| Compound | Space group | System | Method | Remark | Result | measured |
|---|---|---|---|---|---|---|
| Pd₃Pt₃GeSi₂ | P6̄ | - | GGA-PBEsol | - | mean atomic volume 14 Å^3/atom | - |
| Zr₅CoSb₉ | P4/n | - | GGA-PBE | - | formation enthalpy -0.5 eV atom⁻¹ | - |
| InAlN2 | P3m1 | - | GW (G0W0@LDA) | - | calculated bandgap energy 1.9 eV | Al0.5In0.5N (alloy, wurtzite, P63mc): optical gap 2.56 eV (film, sputtered on sapphire, degenerate n-type 10^20-10^21 cm-3, Burstein-Moss shifted) |
| WCoSi₄ | P4/mmm | - | GGA-PBE | - | minimum optical phonon frequency ω_min at the Γ point (imaginary modes negative) 154.3 cm^-1 | - |
| ordered Sn₃PbS₀.₅Se₂.₅Te | Pm | - | GGA-PBEsol | - | mean atomic volume 27 Å^3/atom | - |
| MoGeSi | I4mm | - | r²SCAN | doubtful | D(E) averaged from about 0.2 eV below to about 0.2 eV above E_F 0.083 states/eV per atom | - |
| Cs2RbCr2F9 | P63/mmc | - | PBE+U | - | largest atomic spin magnetic moment 2.890 Bohr magnetons | - |
| Na₂Cu₂TeO₆ | C2/m | +1.5% uniaxial strain along [001], other dimensions held | GGA-PBEsol | - | calculated bandgap energy 0.8 eV | - |